Calculated properties

Calculations on B8N3P4As (space group Pmm2, #25) with GGA-PBEsol yield a computed largest eigenvalue gap in the neighborhood of the Fermi level of 0.360 eV and a computed occupied-unoccupied gap of 0.360 eV.
With HSE, we obtain for Zn substituting for Mg in MgHfN2 (space group I41/amd) (1 in 8) a computed largest eigenvalue gap in the neighborhood of the Fermi level of 1.917 eV and a computed occupied-unoccupied gap of 1.917 eV.
Calculations on a neutral Ge vacancy (site 2 of 2) in SnGe5N8 (space group I-4) (28-atom cell) with HSE yield a computed largest eigenvalue gap in the neighborhood of the Fermi level of 1.570 eV, a computed occupied-unoccupied gap of 1.570 eV, a net magnetic moment of the simulation cell (spin only) of 4 μ_B and a maximum local spin moment of 0.572 μ_B.
Calculations on hafnium substituting for scandium in Mg2ScBiO6 (magnesium scandium bismuth oxide) (space group R3, #146) (1 in 7) with LDA yield a computed largest eigenvalue gap in the neighborhood of the Fermi level of 1.899 eV and a computed occupied-unoccupied gap of 0.000 eV.
With B3PW91, we obtain for cesium substituting for potassium (12-fold site) in K3CrO8 (potassium chromium oxide) (space group I-42m, #121) (1 in 6) a computed largest eigenvalue gap in the neighborhood of the Fermi level of 4.117 eV, a computed occupied-unoccupied gap of 4.117 eV, a net magnetic moment of the simulation cell (spin only) of 2 μ_B and a maximum local spin moment of 1.315 μ_B.
With HSE, we obtain for rubidium substituting for barium in hexagonal perovskite BaNiO3 (1 in 6) a computed largest eigenvalue gap in the neighborhood of the Fermi level of 3.072 eV and a computed occupied-unoccupied gap of 0.000 eV.
With DD-RSH-CAM, we obtain for Li2Ba2SbBi (space group P-6m2, #187) a computed largest eigenvalue gap in the neighborhood of the Fermi level of 1.212 eV and a computed occupied-unoccupied gap of 1.212 eV.
With r2SCAN+D3(BJ)-ATM, we obtain for P substituting for O (site 2 of 3) in KInGe2O6 (space group C2/c) (1 in 24) a computed largest eigenvalue gap in the neighborhood of the Fermi level of 1.626 eV and a computed occupied-unoccupied gap of 1.626 eV.
Calculations on arsenic substituting for sulfur (site 5 of 8) in ordered Cd0.75Zn0.25S (space group P3m1, #156) (1 in 24) with r²SCAN yield a computed largest eigenvalue gap in the neighborhood of the Fermi level of 0.915 eV and a computed occupied-unoccupied gap of 0.117 eV.
Calculations on CdZn7S6Se2 (space group P3m1) with HSE yield a computed largest eigenvalue gap in the neighborhood of the Fermi level of 2.506 eV and a computed occupied-unoccupied gap of 2.506 eV.
With HSE, we obtain for bromine substituting for oxygen (site 3 of 3) in MgSeO4 (space group Pnma, #62) (1 in 32) a computed largest eigenvalue gap in the neighborhood of the Fermi level of 1.737 eV, a computed occupied-unoccupied gap of 1.737 eV, a net magnetic moment of the simulation cell (spin only) of 1 μ_B and a maximum local spin moment of 0.361 μ_B.
With GW (G0W0 from PBE), we obtain for ordered RbNa0.5Li0.5Te (space group P-4m2, #115) a computed largest eigenvalue gap in the neighborhood of the Fermi level of 3.322 eV and a computed occupied-unoccupied gap of 3.322 eV.